Computed values

Within PET-OMAD-S (machine-learned potential), ZrTi3Si4 in Pmmm is found to have a bulk modulus of 127 GPa.
Within CHGNet 0.3.0 (machine-learned potential), CuIn2GeO6 in P-6m2, #187 (biaxial ε∥ = -2.4%, (0001) plane) is found to have an atomic volume of 12 Å^3/atom.
Within LDA, Rb2TaNbO6 in P4/mmm, #123 is found to have an isotropic shear modulus μ (Hill approximation) of 134.1 GPa, a Young's modulus (Voigt–Reuss–Hill average) of 331.5 GPa, a second-order elastic constant C11 of 448.9 GPa, a second-order elastic constant C12 of 89.57 GPa and a second-order elastic constant C13 of 89.47 GPa.
Ba2STe in R-3m, #166 (biaxial ε∥ = -0.75%, (0001) plane) was studied in r²SCAN, where its atomic volume equals 38 Å^3/atom.
ZrTi7Si8 in Amm2, #38 (biaxial ε∥ = -2.4%, (100) plane) was studied in r2SCAN+rVV10, where its average DOS within approximately ±0.4 eV of the Fermi level equals 0.528 states/eV per atom.
Within PET-OMAD-S (machine-learned potential), In5AlP2Sb4 in P3m1, #156 is found to have an isotropic shear modulus μ (Hill approximation) of 20.50 GPa, a Young's modulus (Voigt–Reuss–Hill average) of 53.78 GPa, a second-order elastic constant C11 of 74.77 GPa, a second-order elastic constant C12 of 31.65 GPa, a second-order elastic constant C13 of 31.10 GPa and a second-order elastic constant C33 of 93.73 GPa.
Within RPBE, YInAlN3 in Imm2, #44 (remark: doubtful: it includes the strain energy of another functional's geometry) is found to have a ΔEf of -0.5 eV per atom.
InGaTe3 in R32, #155 was studied in PBEsol, where its D_calc equals 6.367 g/cc, its mean nearest-neighbor separation equals 2.831 Å, its lattice parameter a equals 7.253 Å, its cell parameter along the c axis equals 19.49 Å and its mean bond length between the Te site and its 4 nearest neighbours equals 2.899 Å.
WMoO6 in P4/mmm, #123 (pressure: 5 GPa) was studied in PBEsol, where its lattice parameter a equals 3.767 Å, its cell parameter along the c axis equals 7.534 Å, its D_calc equals 5.835 g/cc, its mean nearest-neighbor separation equals 1.882 Å, its distance from molybdenum to the closest atom in its first coordination shell equals 1.879 Å and its longest Mo bond length in the first coordination shell equals 1.884 Å.
Ni4AuCuSn2 in Amm2, #38 was studied in PBE (remark: doubtful: it includes the strain energy of another functional's geometry), where its ΔEf equals -0.1 eV per atom.
β-diantimony tetroxide in C2/c, #15 ([001] axis strained by +1.6%, remaining dimensions unchanged) was studied in PBEsol, where its mean nearest-neighbor separation equals 2.011 Å, its distance from antimony to the closest atom in its first coordination shell equals 1.996 Å and its longest Sb bond length in the first coordination shell equals 2.231 Å.
Within SevenNet-l3i5 (machine-learned potential), La3Si2 in P4/mbm, #127 (biaxial ε∥ = -2.4%, (001) plane) is found to have an atomic volume of 27 Å^3/atom.